Computed values

Formula  Symmetry  System  Theory  Remark  Result
Mn2Co21B6  Fm-3m  +1.5% biaxial strain in the (001) plane  r²SCAN  doubtful  elastic strain energy 0.721 meV atom⁻¹; average in-plane normal stress (+ tensile, − compressive) 3.843 GPa
SnGe2SeTe2  P-3m1  +3% biaxial strain in the (11-20) plane, other dimensions held  PET-MAD-S 1.6 (machine-learned potential)  -  elastic strain energy 15.62 meV atom⁻¹; average in-plane normal stress (+ tensile, − compressive) 2.870 GPa
IrCo2Ni8  C2/m  -2% uniaxial strain along [010]  PET-OMat-S (machine-learned potential)  -  elastic strain energy 2.098 meV atom⁻¹; uniaxial stress (tension positive) -2.916 GPa
SnS  P21/m  -2% biaxial strain in the (001) plane  r2SCAN+rVV10  -  elastic strain energy 5.565 meV atom⁻¹; average in-plane normal stress (+ tensile, − compressive) -1.837 GPa
Al3N2As  I-4m2  +0.75% biaxial strain in the (001) plane  PET-OMAD-S (machine-learned potential)  -  elastic strain energy 0.673 meV atom⁻¹; average in-plane normal stress (+ tensile, − compressive) 1.052 GPa
monoclinic CaGe2O5  -  +1.2% biaxial strain in the (100) plane  PET-OMat-S+D3(BJ) (machine-learned potential)  -  elastic strain energy 3.050 meV atom⁻¹; average in-plane normal stress (+ tensile, − compressive) 3.437 GPa
CuInSn2O6  R3  -4.5% uniaxial strain along [0001], other dimensions held  PET-OMat-S (machine-learned potential)  -  elastic strain energy 11.38 meV atom⁻¹; uniaxial stress (tension positive) -6.321 GPa
In2GaAlN4  Amm2  +0.5% uniaxial strain along [100]  GFN1-xTB (tight binding)  -  elastic strain energy 0.124 meV atom⁻¹; uniaxial stress (tension positive) 0.548 GPa
SiSn  P63mc  +3% biaxial strain in the (0001) plane  WC  -  elastic strain energy 20.06 meV atom⁻¹; average in-plane normal stress (+ tensile, − compressive) 3.705 GPa
Zn6S3Se2Te  R3m  +3% shear strain between [0001] and [1-100]  PET-OMat-S (machine-learned potential)  -  elastic strain energy 1.518 meV atom⁻¹; τ_shear 0.709 GPa
NbAs  I41md  +2.25% shear strain between [100] and [001]  PBEsol  -  elastic strain energy 1.986 meV atom⁻¹; τ_shear 1.848 GPa
ordered In2Se0.5S0.5  Amm2  +0.5% biaxial strain in the (001) plane  MACE-MPA-0 (machine-learned potential)  -  elastic strain energy 0.153 meV atom⁻¹; average in-plane normal stress (+ tensile, − compressive) 0.180 GPa
W2Ru5Ni  Amm2  +1% biaxial strain in the (001) plane  PET-MAD-S 1.6 (machine-learned potential)  -  elastic strain energy 3.922 meV atom⁻¹; average in-plane normal stress (+ tensile, − compressive) 4.567 GPa
Ba2IrPtIn4  Amm2  -1% uniaxial strain along [010]  PBEsol  -  elastic strain energy 0.607 meV atom⁻¹; uniaxial stress (tension positive) -0.656 GPa
RhCo6  C2/m  +1.5% biaxial strain in the (001) plane  r²SCAN  doubtful  elastic strain energy 5.964 meV atom⁻¹
TiVN2  R-3m  -1.5% biaxial strain in the (0001) plane  PET-OMat-S (machine-learned potential)  -  elastic strain energy 6.259 meV atom⁻¹; average in-plane normal stress (+ tensile, − compressive) -7.252 GPa
In3GaAs4  I4/mmm  +1.6% biaxial strain in the (001) plane, other dimensions held  PET-OMat-S (machine-learned potential)  -  elastic strain energy 4.782 meV atom⁻¹; average in-plane normal stress (+ tensile, − compressive) 2.062 GPa
NaIn4I5  R-3m  +3.6% biaxial strain in the (0001) plane  PET-OMat-S (machine-learned potential)  -  elastic strain energy 3.926 meV atom⁻¹; average in-plane normal stress (+ tensile, − compressive) 0.410 GPa
Ag2GeS3  Cmc21  +2.4% biaxial strain in the (100) plane, other dimensions held  PBEsol  -  elastic strain energy 10.45 meV atom⁻¹; average in-plane normal stress (+ tensile, − compressive) 3.186 GPa
Li5NBr2  Immm  +1.5% biaxial strain in the (001) plane  PBEsol  -  elastic strain energy 1.434 meV atom⁻¹; average in-plane normal stress (+ tensile, − compressive) 1.060 GPa
InB3N4  Amm2  -0.75% biaxial strain in the (010) plane  GFN1-xTB (tight binding)  doubtful: it relaxed to a cell whose proportions differ from the given one's by over 8%  elastic strain energy 2.031 meV atom⁻¹; average in-plane normal stress (+ tensile, − compressive) -3.645 GPa
BaCuBiS3  P21/m  +0.75% uniaxial strain along [010]  r²SCAN  -  elastic strain energy 0.328 meV atom⁻¹; uniaxial stress (tension positive) 0.618 GPa
Sn5SiGe6  P3m1  -3% biaxial strain in the (0001) plane, other dimensions held  GFN1-xTB (tight binding)  -  elastic strain energy 24.02 meV atom⁻¹; average in-plane normal stress (+ tensile, − compressive) -4.931 GPa
NaTaF6  P42/mcm  +2.25% shear strain between [001] and [110]  PET-MAD-S 1.6 (machine-learned potential)  -  elastic strain energy 0.028 meV atom⁻¹; τ_shear 0.025 GPa
Ti2VNi3  R-3m  +1% uniaxial strain along [1-100]  MEAM (force field)  -  elastic strain energy 0.917 meV atom⁻¹; uniaxial stress (tension positive) 2.113 GPa
ZnGeO3 ilmenite  -  +3% shear strain between [1-100] and [0001]  rigid-ion Morse (force field)  -  elastic strain energy 1.529 meV atom⁻¹; τ_shear 1.658 GPa
WTiIr2O8  Cmm2  +0.5% biaxial strain in the (100) plane  r²SCAN  -  elastic strain energy 0.834 meV atom⁻¹; average in-plane normal stress (+ tensile, − compressive) 2.783 GPa
ordered In0.75Al0.25P0.5Sb0.5  P3m1  -1% biaxial strain in the (10-10) plane  r²SCAN  -  elastic strain energy 1.716 meV atom⁻¹; average in-plane normal stress (+ tensile, − compressive) -1.017 GPa
Sn3S3Se2Te  P3m1  -0.8% biaxial strain in the (0001) plane  r2SCAN+D3(BJ)  -  elastic strain energy 1.466 meV atom⁻¹; average in-plane normal stress (+ tensile, − compressive) -1.110 GPa
ordered Cd0.8Zn0.2S  I-4m2  -2.4% biaxial strain in the (001) plane  Stillinger-Weber (force field)  -  elastic strain energy 11.00 meV atom⁻¹; average in-plane normal stress (+ tensile, − compressive) -3.190 GPa
BaIrO2  Cmcm  +2% biaxial strain in the (010) plane, other dimensions held  PET-OMAD-S (machine-learned potential)  -  elastic strain energy 7.469 meV atom⁻¹; average in-plane normal stress (+ tensile, − compressive) 3.306 GPa
Sc2InS  R-3m  +3% uniaxial strain along [1-100], other dimensions held  PET-MAD-S 1.6 (machine-learned potential)  -  elastic strain energy 6.886 meV atom⁻¹; uniaxial stress (tension positive) 3.387 GPa